We ran GGA-PBEsol on grain boundary diffusion of In in bcc Mo along the Σ3(112)[1-10] symmetric tilt boundary (remark: the same calculation in r2SCAN missed its lab check) and found that its energy of the substitutional In above the most stable state of In there is 0.00 eV and its energy of the pair of substitutional In and a vacancy on Mo sites above the most stable state of In there is 2.15 eV.

We ran GGA-PBEsol on boundary diffusion of In in fcc Cu along the Σ11 (113)[1-10] symmetric tilt boundary (remark: the same calculation in r2SCAN missed its lab check) and found that its energy of the substitutional In above the most stable state of In there is 0.00 eV and its energy of the pair of substitutional In and a vacancy on Cu sites above the most stable state of In there is 0.54 eV.